Simulation summary

According to HSE06, monoclinic Sr2LuSbO6 (C2/m) has a computed band gap of 5.45 eV.
At the LDA level, trigonal Ge2PbS3 (P-3m1) shows a V/N of 21.0 A^3/atom.
According to PBEsol, Sr2RuS4 (I4/mmm) has a V/N of 22.1 A^3/atom.
At the HSE06 level, orthorhombic InAl3As3P (Amm2) (+3% shear strain between [100] and [001]) shows a computed min. direct gap of 1.797 eV, a median optical transition energy of 5.212 eV, a strain energy of 3.482 meV/atom and a shear stress σs of 1.581 GPa.
At the HSE06 level, rhombohedral KScBi2O6 (R3) (R3 order with 38% unlike pairs) shows a V/N of 14.6 A^3/atom.
According to TM, orthorhombic Sr4PdAu3 (Pmm2) (remark: doubtful: it includes the strain energy of another functional's geometry) has a formation energy from the elements of -0.56 eV/atom.
According to HSE06, orthorhombic In3Ga2P2As3 (Imm2) has a computed band gap of 1.00 eV.
At the r2SCAN level, trigonal CaPdPO6 (P312) (-1.2% biaxial strain in the (0001) plane) (remark: doubtful: the average over energy may be far from the value at the Fermi level itself, and can even change the other way) shows a DOS within ~0.2 eV of EF of 0.651 states/eV per atom.